Calculated properties

crystal & case & method & result \\
\hline
bare buckled-dimer Si(100)-p(2×2) + F (3.4 nm⁻²) & recoil ejection of SiF from the surface, 8.549 eV of recoil energy imparted along the outward normal to the entire SiF moiety, attached via 3 Si–Si bonds with its Si lying 1.52 Å beneath the topmost atom, 1.18 nm² simulation cell, 0 K, single run & r2SCAN molecular dynamics & force pulling the SiF back (at 8.97 fs) 3.54 eV/Å; force pulling the SiF back (at 18.73 fs) 4.67 eV/Å; force pulling the SiF back (at 30.37 fs) 3.13 eV/Å; force pulling the SiF back (at 45.29 fs) 1.19 eV/Å; force pulling the SiF back (at 64.11 fs) 1.23 eV/Å; force pulling the SiF back (at 82.23 fs) 1.05 eV/Å \\
β-Si3N4(0001) with 6.0 F and 6.0 NH per nm² & recoil ejection of SiF from the surface, SiF with 3 Si-N bonds to the surface given 21.86 eV of translational energy straight out along the normal, its Si starting 1.28 Å under the highest atom, single run in a 1.50 nm² cell at 0 K & r2SCAN molecular dynamics & force pulling the SiF back (at 5.73 fs) 7.75 eV/Å; force pulling the SiF back (at 11.63 fs) 9.38 eV/Å; force pulling the SiF back (at 19.05 fs) 7.57 eV/Å; force pulling the SiF back (at 27.44 fs) 6.20 eV/Å; force pulling the SiF back (at 37.19 fs) 5.05 eV/Å; force pulling the SiF back (at 52.19 fs) 3.86 eV/Å \\